First-principles data

compound & symmetry & case & theory & remark & result \\
\hline
tetragonal LaI$_2$ & I4/mmm & - & LDA & - & density of states within about 0.2 eV of the Fermi energy 0.416 states/eV per atom; mean carrier speed at the Fermi energy 4.221 10⁵ m/s \\
trigonal MoHfN$_2$ & P-3m1 & biaxially strained by -1% in the (0001) plane & PBEsol & doubtful & density of states within about 0.2 eV of the Fermi energy 0.236 states/eV per atom \\
A15 Mo3Si & Pm-3n & -1% biaxial strain in the (110) plane & SCAN & doubtful & density of states within about 0.2 eV of the Fermi energy 0.404 states/eV per atom \\
trigonal Ni$_3$CoSi$_2$ & P-3m1 & - & PBEsol & doubtful: the average over energy may be far from the value at the Fermi level itself, and can even change the other way & density of states within about 0.2 eV of the Fermi energy 0.564 states/eV per atom \\
Ag3Cu3Sn2 & Pmm2 & - & PBEsol & doubtful: the k-mesh, or the interpolation on it, may be too coarse & density of states within about 0.2 eV of the Fermi energy 0.265 states/eV per atom \\
tetragonal AlTiN$_2$ & P-4m2 & - & TPSS & - & density of states within about 0.2 eV of the Fermi energy 0.557 states/eV per atom; mean carrier speed at the Fermi energy 3.108 10⁵ m/s \\
InAgO & Cmme & at 9 GPa & rSCAN & - & density of states within about 0.2 eV of the Fermi energy 0.105 states/eV per atom \\
rhombohedral TaTiCSi & R3m & - & WC & - & density of states within about 0.2 eV of the Fermi energy 0.607 states/eV per atom; mean carrier speed at the Fermi energy 4.283 10⁵ m/s \\
cubic Rh$_3$Nb & Pm-3m & at p = 7.5 GPa & PBE & - & density of states within about 0.2 eV of the Fermi energy 0.570 states/eV per atom; mean carrier speed at the Fermi energy 5.230 10⁵ m/s \\
orthorhombic AgW$_6$ & Fmmm & biaxially strained by -0.8% in the (100) plane & r2SCAN+rVV10 & - & density of states within about 0.2 eV of the Fermi energy 0.466 states/eV per atom \\
hexagonal Ni$_2$OS & P-6m2 & at p = 10 GPa & PBE & - & density of states within about 0.2 eV of the Fermi energy 0.519 states/eV per atom; mean carrier speed at the Fermi energy 2.546 10⁵ m/s \\
cubic MoW$_3$ & Pm-3m & - & PBEsol & - & density of states within about 0.2 eV of the Fermi energy 1.212 states/eV per atom; mean carrier speed at the Fermi energy 4.050 10⁵ m/s \\